DFT results

When Ga2Te5 (digallium pentatelluride) (space group I4/m) is calculated with the study of doping limits (r²SCAN+rVV10, against HSE06's band edges), the n-type doping limit below the conduction band minimum is 0.29 eV, the p-type doping limit relative to the valence band maximum is 0.11 eV and the lower of the two doping limits, each measured into the gap from its band edge is 0.11 eV.

We ran r²SCAN+rVV10 on LiAgI2 (space group P3m1) and found that its mean atomic volume is 33.5 Å3/atom.

When Ti2NbO6 (1 1 0) (space group P42/mnm) is calculated with r2SCAN, the Ead (intact CH4, r2SCAN) is -0.20 eV.

We ran r2SCAN on Hf3TiC4 (space group Pm-3m) and found that its G-modulus is 191 GPa and its modulus of elasticity is 456 GPa.